Computed values

According to DFT-LDA, ZrTi2C3 (I4/mmm) has a density of states within about 0.2 eV of the Fermi energy of 0.140 states/eV per atom. At the DFT (PBEsol) level, InGa2P3 (I-4m2) shows a hole effective mass (harmonic mean over directions) of 0.180 m₀.